Computed values

Cd8S4SeTe3 (Pm), As substituting for S (site 2 of 4), 1 in 8; DFT-r2SCAN; ΔE$_{sub}$ 1.99 eV
Fe$_2$VNb (P4/mmm, No. 123), W$_{V}$ center, on 1 of 8 sublattice sites; r²SCAN+rVV10 (remark: doubtful); ΔE$_{sub}$ 0.70 eV
alpha-BiSeO$_3$Cl, Sb$_{Se}$ center, on 1 of 4 sublattice sites; r²SCAN+D3(BJ) (remark: doubtful: it includes the strain energy of another functional's geometry); ΔE$_{sub}$ -0.08 eV
V$_2$CaO$_5$ (P2$_1$/m, No. 11), Li$_{Ca}$ center, on 1 of 4 sublattice sites; BLYP (remark: doubtful: it includes the strain energy of another functional's geometry); ΔE$_{sub}$ 2.54 eV
AlLi$_2$BS$_4$ (I-4, No. 82), Ge$_{B}$ center, on 1 of 8 sublattice sites; SevenNet-l3i5 (machine-learned potential); ΔE$_{sub}$ 0.31 eV
Sc$_6$Se$_2$S$_3$ (C2/m, No. 12), Cl$_{S}$ center (site 2 of 2), on 1 of 9 sublattice sites; DFT-r2SCAN; ΔE$_{sub}$ 1.86 eV
Bi$_3$SbS$_2$Te$_4$ (Pm, No. 6), P$_{Sb}$ center, on 1 of 4 sublattice sites; r²SCAN+D3(BJ); ΔE$_{sub}$ 0.68 eV
molybdenum dinitride (MoN$_2$) (P-6m2, No. 187), Se$_{N}$ center, on 1 of 36 sublattice sites; DFT-HSE06; ΔE$_{sub}$ 5.27 eV
cubic perovskite NbBaO$_3$ (Pm-3m, No. 221), Na$_{Nb}$ center, on 1 of 8 sublattice sites; DFT-r2SCAN (remark: doubtful); ΔE$_{sub}$ 0.25 eV
CuBC4N4 (P-43m), Ag substituting for Cu, 1 in 4; AM05 (remark: doubtful: it includes the strain energy of another functional's geometry); ΔE$_{sub}$ 0.95 eV
B6As5Sb (Pm), Ga substituting for B (site 6 of 6), 1 in 24; DFT-r2SCAN; ΔE$_{sub}$ 0.53 eV
RhNb (P4/mmm, No. 123), Na$_{Rh}$ center, on 1 of 16 sublattice sites; r²SCAN+SOC (remark: doubtful: it includes the strain energy of another functional's geometry); ΔE$_{sub}$ 3.35 eV
Mo$_2$NbTa$_2$S$_{10}$ (P1, No. 1), I$_{S}$ center (site 5 of 10), on 1 of 20 sublattice sites; r²SCAN+D3(BJ); ΔE$_{sub}$ 0.54 eV
antifluorite lithium oxide, Mn$_{Li}$ center, on 1 of 32 sublattice sites; DFT-PBEsol; ΔE$_{sub}$ 4.71 eV
Ni3Ti-type Pt$_3$Ti, Sr$_{Ti}$ center (site 2 of 2), on 1 of 12 sublattice sites; vdW-DF3-opt1 (remark: doubtful: it includes the strain energy of another functional's geometry); ΔE$_{sub}$ 1.76 eV
Pd20Te7 (R-3), I substituting for Te (12-fold site), 1 in 14; DFT-PBEsol; ΔE$_{sub}$ 1.15 eV